DFT results

Calculations on breakdown of CNH already adsorbed on Al/Rh-terminated RhAl(110) into NH* and adsorbed C with r2SCAN+rVV10//rev-vdW-DF2 (remark: not checked against measurements) yield a reaction energy for separately adsorbed reactants and products of 0.67 eV.
Calculations on the reaction SiIN(CH3)2* → N(CH3)2* + SiI* on Si/Ti-terminated C54-TiSi2(131) (axes a < b < c) with r2SCAN+rVV10//rev-vdW-DF2 (remark: not checked against measurements; a bond is so stretched that an adsorbate may be little more than its pieces; the surface itself rearranges) yield a reaction energy for separately adsorbed reactants and products of 0.97 eV.
With optB88-vdW//r2SCAN+rVV10, we obtain for the reaction Hf(MeCp)2Me(OMe) → Hf(MeCp)2Me* + OMe* (Hf(MeCp)2Me(OMe) = methoxo(methyl)bis(methylcyclopentadienyl)hafnium) on TiN (100), bare (slab cell with a surface area of 1.16 nm²) (remark: not checked against measurements) a reaction energy with the products still adsorbed and the surface annealed, referenced to the separated reactants of -1.16 eV.
With r2SCAN+rVV10, we obtain for the reaction HfCl4 → HfCl3* + Cl* at a full inhibitor layer of butylphosphonic acid (bound by BuPO3H2 → PC4H10O3* + ½ H2; 5.7 per nm²) on bare Ru(0001) (1.57 nm² cell) (remark: not checked against measurements; includes a rearrangement of the surface; the inhibitors move aside, over an unknown barrier; the reference layer relaxed to a lower form) a ΔE_rxn (separated reactants → adsorbed products) of -0.21 eV.
Calculations on the surface reaction SiH3SiH2SiH2_ads → SiH2SiH2_ads + SiH3_ads on CoSi2(111), Si termination with optB88-vdW//rev-vdW-DF2 (remark: not checked against measurements; a pose with a barely broken bond is lower; a bond is so stretched that an adsorbate may be little more than its pieces) yield a reaction energy for separately adsorbed reactants and products of -1.12 eV.
Calculations on the reaction SiH2(g) → SiH2* (addition to dangling bonds; the Si atom bridges the two sites) at two neighbouring rebonded atoms at a step's foot (bare Si and bare Si) on clean Si(001)-2×1 with rebonded SB steps (4.73 nm² cell) with rev-vdW-DF2//r2SCAN+rVV10 (remark: not checked against measurements; a structure isn't fully relaxed; its electronic state is in doubt; the steps were kept buckled, though a level form with spins is lower in some methods) yield a reaction energy with the separated reactants as the zero of energy, to the product of -3.58 eV.
Calculations on the reaction MoCl5 → MoCl4* + Cl* at a full inhibitor layer of butanethiol (bound by BuSH → C4H9S* + H*; 0.8 per nm²) on unpassivated a-HfO2 slab without adsorbates (slab cell with a surface area of 1.19 nm²) with rev-vdW-DF2//r2SCAN+rVV10 (remark: not checked against measurements; one patch of a glass that a learned potential made) yield a ΔE_rxn (separated reactants → adsorbed products) of -2.55 eV.
With RPBE//rev-vdW-DF2, we obtain for the reaction cyclo[C(CO)CHCHCHCH]* → cyclo[C(C)CHCHCHCH]* + O* on Rh(211) (remark: not checked against measurements) a reaction energy for separately adsorbed reactants and products of -0.08 eV.